Simulation summary

PET-OMAD-S (machine-learned potential) run on cubic Ga₄P₃N (No. 215) finished: energy of mixing from GaN and GaP in the F-43m structure = 131.6 meV/atom